Computed values

With r²SCAN, we obtain for the Ta6Au5C4 (0001) surface [P6_3/mmc] an E_ad (intact H2O, r2SCAN) of -0.33 eV.
Calculations on GdZr7O15F [P1] with r²SCAN yield an incompressibility of 162 GPa.
With r²SCAN, we obtain for the Zn12As7Te2 (110) surface [C2/m] a WF of 5.0 eV.
With r2SCAN+rVV10, we obtain for TaPt2S4 [C2/m] a ρ of 7.83 g/cm^3, an energy relative to competing phases of 266 meV/atom, a cohesive energy of 5.26 eV/atom and a density of states at the Fermi level of 0.29 per eV per atom.
With r²SCAN, we obtain for NaTiW3Si8N16 [P-6m2] a ρ of 5.42 g/cm^3, an energy relative to competing phases of 47 meV/atom, a cohesive energy of 6.09 eV/atom and a density of states at the Fermi level of 0.14 per eV per atom.
Calculations on the CaTbAlTe4 (011) surface [Pnma] with r2SCAN+rVV10 yield a surface energy per unit area of 0.6 J/m^2.
With r²SCAN, we obtain for Li5BiMgSn5O16 [C222_1] a ΔE_f of -1.9 eV/atom.
Calculations on chalcopyrite-type CuPN2 with HSE06 yield a B (HSE06) of 214 GPa, a shear modulus calculated with the HSE06 hybrid functional of 112 GPa and a HSE06 Young's modulus of 286 GPa.
Calculations on the barium zincate (01-12) surface [P3_121] with r²SCAN yield an E_ad (intact H2, r2SCAN) of -0.11 eV.
With r2SCAN+rVV10, we obtain for NaLi2Ti4Ga5 [P4/nmm] a ρ of 4.48 g/cm^3, an energy relative to competing phases of 32 meV/atom, a cohesive energy of 3.68 eV/atom and a density of states at the Fermi level of 0.55 per eV per atom.
Calculations on ZnBe2S3 [Fdd2] with HSE06 yield a theoretical direct band gap of 4.09 eV, a ρ of 3.11 g/cm^3 and an energy relative to competing phases of 25 meV/atom.
With r²SCAN, we obtain for ErNiAl [P-62m] an incompressibility of 105 GPa.